First-principles data

formula	symmetry	system	functional	result
KAu4Sn2	I-4c2	197Au Mössbauer spectrum	r2SCAN	quadrupole splitting (Au) -1.81 mm/s; field gradient Vzz (Au) -15.5 ×10²¹ V/m²; field gradient's asymmetry (Au) 0.80
Ca7IrN6	Ibam	193Ir Mössbauer spectrum	r2SCAN	quadrupole splitting (Ir) 4.69 mm/s; field gradient Vzz (Ir) 30.3 ×10²¹ V/m²; field gradient's asymmetry (Ir) 0.15
tetragonal Zr₂AuSb₃	#115	Au-197 Moessbauer spectrometry	r2SCAN	quadrupole splitting (Au) 2.18 mm/s; field gradient Vzz (Au) 20.5 ×10²¹ V/m²; field gradient's asymmetry (Au) 0.00
orthorhombic Na₄AuTl	#69	Au-197 Moessbauer spectrometry	r2SCAN	quadrupole splitting (Au) -3.85 mm/s; field gradient Vzz (Au) -36.3 ×10²¹ V/m²; field gradient's asymmetry (Au) 0.03
IrAsO4	I41md	193Ir Mössbauer spectrum	r2SCAN	quadrupole splitting (Ir) -1.99 mm/s; field gradient Vzz (Ir) -12.4 ×10²¹ V/m²; field gradient's asymmetry (Ir) 0.51
orthorhombic NiCu₁₄Au	#38	Au-197 Moessbauer spectrometry	r2SCAN	quadrupole splitting (Au) -0.96 mm/s; field gradient Vzz (Au) -8.70 ×10²¹ V/m²; field gradient's asymmetry (Au) 0.47
hexagonal SrAuZn	#187	Au-197 Moessbauer spectrometry	r2SCAN	quadrupole splitting (Au) 2.72 mm/s; field gradient Vzz (Au) 25.6 ×10²¹ V/m²; field gradient's asymmetry (Au) 0.00
SrPdAu	Imma	197Au Mössbauer spectrum	r2SCAN	quadrupole splitting (Au) -3.16 mm/s; field gradient Vzz (Au) -29.8 ×10²¹ V/m²; field gradient's asymmetry (Au) 0.05
ZrIr2Zn	P4/mmm	193Ir Mössbauer spectrum	r2SCAN	quadrupole splitting (Ir) 3.52 mm/s; field gradient Vzz (Ir) 22.7 ×10²¹ V/m²; field gradient's asymmetry (Ir) 0.18
rhombohedral Ba₆Rh₂PtAu	#146	Au-197 Moessbauer spectrometry	r2SCAN	quadrupole splitting (Au) -1.25 mm/s; field gradient Vzz (Au) -11.8 ×10²¹ V/m²; field gradient's asymmetry (Au) 0.00
rhombohedral BaAu₆Al	#166	Au-197 Moessbauer spectrometry	r2SCAN	quadrupole splitting (Au) -1.30 mm/s; field gradient Vzz (Au) -12.2 ×10²¹ V/m²; field gradient's asymmetry (Au) 0.17
tetragonal Hf₄CuAu	#123	Au-197 Moessbauer spectrometry	r2SCAN	quadrupole splitting (Au) -2.23 mm/s; field gradient Vzz (Au) -21.1 ×10²¹ V/m²; field gradient's asymmetry (Au) 0.00
tetragonal Nb₂IrPd	#123	Ir-193 Moessbauer spectrometry	r2SCAN	quadrupole splitting (Ir) 0.59 mm/s; field gradient Vzz (Ir) 3.85 ×10²¹ V/m²; field gradient's asymmetry (Ir) 0.00
orthorhombic CuAgAuZn₂	#63	Au-197 Moessbauer spectrometry	r2SCAN	quadrupole splitting (Au) -0.58 mm/s; field gradient Vzz (Au) -4.96 ×10²¹ V/m²; field gradient's asymmetry (Au) 0.79
tetragonal BaMg₂AuGa	#107	Au-197 Moessbauer spectrometry	r2SCAN	quadrupole splitting (Au) -1.57 mm/s; field gradient Vzz (Au) -14.8 ×10²¹ V/m²; field gradient's asymmetry (Au) 0.00
rhombohedral Ba₂RhSn	#160	Sn-119 Moessbauer spectrometry	r²SCAN+rVV10	quadrupole splitting (Sn) -1.20 mm/s; field gradient Vzz (Sn) 14.4 ×10²¹ V/m²; field gradient's asymmetry (Sn) 0.04
tetragonal Ir₄Zn₂InSn	#123	Ir-193 Moessbauer spectrometry	r2SCAN	quadrupole splitting (Ir) -0.35 mm/s; field gradient Vzz (Ir) -2.10 ×10²¹ V/m²; field gradient's asymmetry (Ir) 0.77
Ca2IrGa3	P63/mmc	193Ir Mössbauer spectrum	r2SCAN	quadrupole splitting (Ir) -1.03 mm/s; field gradient Vzz (Ir) -6.71 ×10²¹ V/m²; field gradient's asymmetry (Ir) 0.00
tetragonal Mg₅AuGa₄	#123	Au-197 Moessbauer spectrometry	r2SCAN	quadrupole splitting (Au) -0.07 mm/s
rhombohedral IrO₃	#167	Ir-193 Moessbauer spectrometry	r2SCAN	quadrupole splitting (Ir) 1.89 mm/s; field gradient Vzz (Ir) 12.3 ×10²¹ V/m²; field gradient's asymmetry (Ir) 0.00
monoclinic Sr₃IrZn₃	#12	Ir-193 Moessbauer spectrometry	r2SCAN	quadrupole splitting (Ir) -1.39 mm/s; field gradient Vzz (Ir) -8.65 ×10²¹ V/m²; field gradient's asymmetry (Ir) 0.53
Pt3CuAu2	P-3m1	197Au Mössbauer spectrum	r2SCAN	quadrupole splitting (Au) -0.07 mm/s
tetragonal BaAu₄In₄	#137	Au-197 Moessbauer spectrometry	r2SCAN	quadrupole splitting (Au) -1.27 mm/s; field gradient Vzz (Au) -11.9 ×10²¹ V/m²; field gradient's asymmetry (Au) 0.25
tetragonal La₅Sc₄Au₄	#87	Au-197 Moessbauer spectrometry	r2SCAN	quadrupole splitting (Au) 2.99 mm/s; field gradient Vzz (Au) 24.8 ×10²¹ V/m²; field gradient's asymmetry (Au) 0.94